First-principles data

Co5Si (Cmmm) / r2SCAN (remark: doubtful; without LO-TO splitting) / highest optical phonon frequency at Γ: 315 cm-1
tetragonal Ag2LiPdZr8 (I4/mmm) / WC / DOS within ~0.4 eV of EF: 0.771 states/eV per atom
monoclinic Ba2H7Tc (Cm) / MS-B86bl / formation energy per atom: -0.40 eV per atom
tetragonal AlB2N2P (I-4m2) / vdW-DF2 / K0: 189 GPa
orthorhombic Ag2AlBaMg (Imm2) / PBEsol / formation energy per atom: -0.17 eV per atom
rhombohedral Ta4Ti (R-3m), -1.2% biaxial strain in the (0001) plane / r2SCAN+SOC / V/N: 17.6 Å^3/atom
InAl3P4 (P-4m2), at 0.5 GPa / GFN1-xTB (tight binding) / V/N: 22.6 Å^3/atom
tetragonal La2O2Zn (I4/mmm) / PBEsol (remark: doubtful) / ρph(300 K) in the ab plane: 64.30 μΩ cm / electronic mean free path at T = 300 K: 3.334 nm
KCdTlCl6 (P312) / HSE06 / min. optical phonon freq. at Γ (imag. as negative): 46.50 cm-1
tetragonal AlTiZr2 (I4/mmm) / optB88-vdW / V/N: 19.8 Å^3/atom
monoclinic Cu2HgSSe2SiTe (Cm) / PET-OMat-S (machine-learned potential) / V/N: 23.5 Å^3/atom
tetragonal CGa2Mn2Y (P4/mmm), -3% uniaxial strain along [100] / r2SCAN / c: 5.592 Å / mass per unit volume: 6.575 g/cm³ / mean nearest-neighbour distance: 2.268 Å / shortest Y–neighbor distance in the first coordination shell: 2.796 Å / maximum distance from Y to its first-shell neighbors: 3.453 Å / average transverse strain: 0.818 %
monoclinic O4PtSn (P2/m) / HSE03 / calculated energy gap: 1.27 eV
tetragonal Au2GdSi2 (I4/mmm) / PBEsol+SOC / DOS within ~0.2 eV of EF: 0.402 states/eV per atom / largest local magnetic moment (spin contribution): 6.696 Bohr magnetons / maximum absolute local orbital moment: 0.131 Bohr magnetons
rhombohedral O2SrTl2 (R-3m) / HSEsol / calculated energy gap: 2.32 eV
tetragonal FLaTe (P4/nmm) / MN12-L / hole conductivity effective mass (directional harmonic mean): 0.402 m₀
rhombohedral Cl6GeHg (R-3) / optB88-vdW / Debye temperature derived from elastic moduli: 174.5 K
orthorhombic Al6As3P2Sb (Pmm2) / PBEsol (remark: doubtful) / mean clamped-ion dielectric constant: 9.638 / average lattice thermal conductivity at 300 K: 24.71 W/m-K / direction-averaged lattice contribution to the thermal conductivity at 300 K with every element isotopically pure: 24.87 W/m-K / polarization-averaged long-wavelength refractive index: 3.104
monoclinic N6Sc5Y (P2/m) / rMS-RPBEl (remark: doubtful: the gap is so narrow that the bands may be inverted) / electron effective mass: 0.21 m₀
rhombohedral ordered TiPtGe0.5Si0.5 (R3m) / HSE06 / calculated energy gap: 1.68 eV
orthorhombic AgSrZn (Imm2) / AM05 (remark: doubtful: it includes the strain energy of another functional's geometry) / formation energy per atom: -0.21 eV per atom
rhombohedral Ba2Co2Zn (R-3m) / r2SCAN / DOS within ~0.2 eV of EF: 0.507 states/eV per atom / spin polarization near the Fermi level: 32.10 % / largest local magnetic moment (spin contribution): 1.736 Bohr magnetons
tetragonal BTO, -2.4% biaxial strain in the (110) plane / HSE06 / calculated energy gap: 3.26 eV [experiment: unstrained BaTiO3 (perovskite, P4mm): band gap 3.3 eV (approximate)]
BaSrGa2Sn2 (P4mm) / r2SCAN / formation energy per atom: -0.43 eV per atom